When the (210) surface plane of ZrAsP (space group Pnma) is calculated with r²SCAN, the surface energy is 1.10 J/m².